DFT results

r²SCAN+rVV10 gives the reaction B-N + H2O → B-OH + H-N of one molecule with one B-N bond in Si28B24N54C8H10 model of amorphous SiBCN with 8 at.% hydrogen (at one 1.46 Å bond picked for a low transition state, with the attacked B bonded to 2 N and 1 C, and the leaving N to 1 B and 2 Si at angles of 109° and 114° to the bond, in the product) (remark: the glass is a bond-switching model; the attacked bond doesn't fully break) an attacked-B Bader charge of 2.19 e, a Bader charge on the leaving N atom of -2.02 e, a Bader charge on the O atom of the molecule of -1.44 e and a Bader charge q(H) of the transferred atom of 0.47 e.
r²SCAN+rVV10 gives the reaction B-O + HF → B-F + H-O of one molecule with one B-O bond in borosilicate glass with four B to 15 Si (modelled as Si30B8O72) (at one 1.36 Å bond picked as typical, with the attacked B bonded to 3 O, and the leaving O to 1 B and 1 Si at an angle of 125° to the bond, in the product) (remark: the glass is a bond-switching model; the attacked bond doesn't fully break) an attacked-B Bader charge of 2.46 e, a Bader charge on the leaving O atom of -1.49 e, a Bader charge on the F atom of the molecule of -0.86 e and a Bader charge q(H) of the transferred atom of 0.68 e.
r²SCAN+rVV10 gives the reaction B-O + HCl → B-Cl + H-O of one molecule with one B-O bond in BPSG with an atomic ratio B:P:Si = 3:2:14 (modeled as Si28B6P4O75) (at one 1.37 Å bond picked for a low transition state, with the attacked B bonded to 3 O, and the leaving O to 1 B and 1 Si at an angle of 118° to the bond, in the product) (remark: the glass is a bond-switching model; the attacked bond doesn't fully break) an attacked-B Bader charge of 2.34 e, a Bader charge on the leaving O atom of -1.52 e, a Bader charge on the Cl atom of the molecule of -0.73 e and a Bader charge q(H) of the transferred atom of 0.70 e.
r²SCAN+rVV10 gives the reaction B-N + H2 → B-H + H-N of one molecule with one B-N bond in sp²-bonded a-BN (single representative site, originally r(B–N) = 1.45 Å, 3 N on the target B, 3 B on the leaving N, angles to the bond 116°/130°, molecule alongside prior to reaction) (remark: the glass is a bond-switching model) an attacked-B Bader charge of 2.28 e, a Bader charge on the leaving N atom of -2.28 e, a Bader charge on the attacking H atom of the molecule of 0.03 e and a Bader charge q(H) of the transferred atom of -0.05 e.